compound, space group, case, method, remark, result
zirconia (ZrO2), "P4_2/nmc, #137", "yttrium on the zirconium site, with the pure elements as reservoirs", r²SCAN with HSE06 band edges, not checked against measurements, formation energy for E_F in the middle of the band gap 0.59 eV; favoured charge state with the Fermi energy at the middle of the band gap -1 e
CaF2, Fm-3m, "interstitial Zn, with the pure elements as reservoirs", r²SCAN with HSE06 band edges, a lower state may be missing; not checked against measurements, formation energy for E_F in the middle of the band gap 2.19 eV; favoured charge state with the Fermi energy at the middle of the band gap 2 e
4H-silicon carbide, -, "erbium on the carbon site, on the 2a site with 4 Si neighbours at a mean 1.89 Å, with the pure elements as reservoirs", HSE06, the guest's 4f shell is frozen; not checked against measurements, formation energy for E_F in the middle of the band gap 9.31 eV; favoured charge state with the Fermi energy at the middle of the band gap 2 e; defect formation energy at the valence band maximum (q = +4) 4.48 eV; defect formation energy at the valence band maximum (q = +3) 4.98 eV; defect formation energy at the valence band maximum (q = +2) 6.17 eV; defect formation energy at the valence band maximum (q = +1) 8.10 eV
tungstenite (tungsten disulfide), "P6_3/mmc, #194", "scandium on the tungsten site, with the pure elements as reservoirs", r²SCAN+rVV10 with HSE06 band edges, not checked against measurements, formation energy for E_F in the middle of the band gap -0.76 eV; favoured charge state with the Fermi energy at the middle of the band gap -1 e
ferroelectric lithium tantalate, "R3c, #161", "boron at an interstitial site, with the pure elements as reservoirs", r²SCAN with HSE06 band edges, a lower state may be missing; not checked against measurements, formation energy for E_F in the middle of the band gap -2.65 eV; favoured charge state with the Fermi energy at the middle of the band gap 3 e
rhombohedral barium titanate, "R3m, #160", "aluminum on the titanium site, with the pure elements as reservoirs", HSE06, a hybrid suits this metal reservoir poorly; not checked against measurements, formation energy for E_F in the middle of the band gap 2.51 eV; favoured charge state with the Fermi energy at the middle of the band gap -1 e; defect formation energy at the valence band maximum (q = +1) 2.71 eV; defect formation energy at the valence band maximum (q = -1) 4.66 eV
arsenic triselenide (As2Se3), "C2/m, #12", "phosphorus on the selenium site, on the 4i site with 3 As neighbours at a mean 2.64 Å, with the pure elements as reservoirs", HSE06, not checked against measurements, formation energy for E_F in the middle of the band gap 0.59 eV; favoured charge state with the Fermi energy at the middle of the band gap -1 e; defect formation energy at the valence band maximum (q = +1) 0.65 eV; defect formation energy at the valence band maximum (q = -1) 1.10 eV
rutile (titanium dioxide), -, "zirconium on the titanium site, with the pure elements as reservoirs", HSE06, a hybrid suits this metal reservoir poorly; not checked against measurements, formation energy for E_F in the middle of the band gap -0.80 eV; favoured charge state with the Fermi energy at the middle of the band gap 0.00 e; defect formation energy at the valence band maximum (q = 0) -0.80 eV
cubic BAs, F-43m, "La on B's site, with the pure elements as reservoirs", rev-vdW-DF2 with HSE06 band edges, not converged with the cell's size; not checked against measurements, formation energy for E_F in the middle of the band gap 5.06 eV; favoured charge state with the Fermi energy at the middle of the band gap 0.00 e
β-silicon nitride, -, "silver on the silicon site, with the pure elements as reservoirs", r²SCAN with HSE06 band edges, not converged with the cell's size; not checked against measurements, formation energy for E_F in the middle of the band gap 8.30 eV; favoured charge state with the Fermi energy at the middle of the band gap -2 e
1T-HfS2, P-3m1, "La on Hf's site, with the pure elements as reservoirs", r²SCAN+rVV10 with HSE06 band edges, not checked against measurements, formation energy for E_F in the middle of the band gap 0.55 eV; favoured charge state with the Fermi energy at the middle of the band gap -1 e
tetragonal lead titanate, "P4mm, #99", "magnesium at an interstitial site, with the pure elements as reservoirs", rev-vdW-DF2 with HSE06 band edges, a lower state may be missing; not checked against measurements, formation energy for E_F in the middle of the band gap -1.08 eV; favoured charge state with the Fermi energy at the middle of the band gap 2 e
cubic SrTiO3, Pm-3m, "Ge on Sr's site, with the pure elements as reservoirs", r²SCAN with HSE06 band edges, not checked against measurements, formation energy for E_F in the middle of the band gap 4.68 eV; favoured charge state with the Fermi energy at the middle of the band gap 2 e
zincblende cadmium sulfide, -, "phosphorus on the sulfur site, with the pure elements as reservoirs", rev-vdW-DF2 with HSE06 band edges, not checked against measurements, formation energy for E_F in the middle of the band gap 2.34 eV; favoured charge state with the Fermi energy at the middle of the band gap -1 e
corundum-type gallium oxide, -, "gadolinium on the gallium site, with the pure elements as reservoirs", HSE06, the guest's 4f shell is frozen; not checked against measurements, formation energy for E_F in the middle of the band gap -2.51 eV; favoured charge state with the Fermi energy at the middle of the band gap 0.00 e; defect formation energy at the valence band maximum (q = +2) -3.41 eV; defect formation energy at the valence band maximum (q = +1) -3.01 eV; defect formation energy at the valence band maximum (q = 0) -2.51 eV
monoclinic hafnium oxide, -, "copper at an interstitial site, with the pure elements as reservoirs", rev-vdW-DF2 with HSE06 band edges, a lower state may be missing; not checked against measurements, formation energy for E_F in the middle of the band gap 2.57 eV; favoured charge state with the Fermi energy at the middle of the band gap 1 e